First-principles data

At the PBEsol+D3(BJ) level, Sr2SSe (P4/mmm) shows a cell volume per atom of 27 Å^3/atom.